DFT results

Compound	Symmetry	Theory	Calculated band gap E_g [eV]
monoclinic Mg2MnCl6	C2/m, monoclinic	HISS	5.90
monoclinic SrLaAgSe3	P21/m, monoclinic	HISS+SOC	2.24